Simulation summary

Within PET-OMAD-S (machine-learned potential), MgZnS2 in P1 (Cm order) is found to have a volume of 20.8 Å³/atom.

Within PET-MAD-S 1.6 (machine-learned potential), In$_{4}$NPSb$_{2}$ in P3m1, #156 is found to have a lowest optical phonon at the zone centre (negative if imaginary) of 26.59 cm⁻¹.

Within SevenNet-0 (machine-learned potential), Nb$_{2}$Co$_{8}$NiAl in P3m1, #156 is found to have an energy of formation of -0.14 eV/atom.

TiFe$_{4}$Zn in F$\bar{4}$3m, #216 was studied in mBEEF (remark: doubtful: it includes the strain energy of another functional's geometry), where its energy of formation equals -0.12 eV/atom.

Al$_{8}$C$_{2}$S$_{7}$O in Cm, #8 was studied in PBEsol, where its mean electron mass equals 0.32 m_e.

Within HSE06, Cu$_{2}$SnSb in P$\bar{6}$m2, #187 (remark: doubtful: it includes the strain energy of another functional's geometry) is found to have an energy of formation of -0.02 eV/atom.

CoAu$_{2}$Ni$_{2}$ in I4mm, #107 (in the unit cell of CoPd$_{2}$Ni$_{2}$) was studied in r²SCAN, where its net moment equals 0.54 μB/atom.

RuIrNi$_{3}$Al$_{5}$ in Cm, #8 was studied in HSE06, where its computed band gap equals 0.00 eV.

Sn$_{2}$TaZrO$_{6}$ in R3m, #160 was studied in OFR2, where its energy of formation equals -2.25 eV/atom.

Within PBEsol, Ti5Se4 in I4/m is found to have a density of states within about 0.2 eV of the Fermi level of 0.721 states/eV per atom, a shear modulus (Hill average) of 52.25 GPa, a Young's modulus (Hill average) of 132.2 GPa, an elastic constant C11 of 146.4 GPa, an elastic constant C12 of 78.80 GPa and an elastic constant C13 of 55.82 GPa.

Within HSE06, RbCaVI$_{2}$Cl$_{4}$ in C2, #5 (ferromagnetic (010) sheets with alternating magnetization) is found to have a computed band gap of 2.59 eV.

InGa$_{2}$BP$_{4}$ in P$\bar{4}$2m, #111 was studied in PBEsol, where its energy of formation equals -0.18 eV/atom.